{"formula": "Cu3Al5", "sg": "Amm2", "xc": "HSE06", "formation energy per atom [eV per atom]": -0.09}
{"formula": "ordered Mo0.75W0.25O3", "sg": "#8", "case": "-1.2% biaxial strain parallel to (001)", "xc": "HISS", "calculated lowest direct band-gap energy E_dir [eV]": 2.668}
{"formula": "Cd4BeSe2Te3", "sg": "#44", "xc": "r2SCAN", "lowest zone-center optical phonon frequency (negative if imaginary) [cm⁻¹]": 29.38}
{"formula": "Rb2AgF3", "sg": "#71", "xc": "r2SCAN", "crystal density [g/cm³]": 4.790, "average nearest-neighbor distance ⟨dNN⟩ [angstrom]": 2.572, "lattice parameter a [angstrom]": 3.789, "cell parameter along the b axis [angstrom]": 5.470, "lattice parameter c [angstrom]": 11.23, "mean distance d_avg of the 6 nearest atoms from the Rb site [angstrom]": 2.765}
{"formula": "VCr3B2", "sg": "#42", "case": "+1.6% axial strain in the [001] direction", "xc": "r2SCAN", "calculated band gap [eV]": 0.00}
{"formula": "CaPtBr6", "sg": "R-3", "xc": "HSE06", "remark": "without LO-TO splitting", "highest-frequency Γ mode without LO–TO splitting [cm⁻¹]": 228}
{"formula": "Cs2RbRhF6", "sg": "#148", "case": "shear strain of +2.25% between the [11-20] and [0001] directions", "xc": "HSE06", "calculated band gap [eV]": 4.70}
{"formula": "PtPdNi2Si2", "sg": "#99", "xc": "MACE-MPA-0 (machine-learned potential)", "bulk modulus B0 [GPa]": 183}
{"formula": "ordered Mg0.25Zn0.75S0.5Se0.25Te0.25", "sg": "#6", "xc": "HISS", "remark": "doubtful: it includes the strain energy of another functional's geometry", "formation energy referenced to the Pm phases of Zn4S2SeTe and Mg4S2SeTe [meV per atom]": 39.65}
{"formula": "Ti4CuAg", "sg": "#123", "xc": "r2SCAN+SOC", "electronic DOS in a window of about ±0.2 eV centered on the Fermi energy [states/eV per atom]": 0.555}
{"formula": "In2Al4P5Sb", "sg": "P3m1", "xc": "PBEsol", "Hill shear modulus [GPa]": 35.97, "E_Hill [GPa]": 92.50, "elastic constant C11 [GPa]": 126.1, "elastic constant C12 [GPa]": 47.56, "elastic constant C13 [GPa]": 39.80}
{"formula": "MgGa3", "sg": "#221", "xc": "vdW-DF-cx", "electronic DOS in a window of about ±0.2 eV centered on the Fermi energy [states/eV per atom]": 0.361, "mean Fermi velocity ⟨vF⟩ [10⁵ m/s]": 12.28}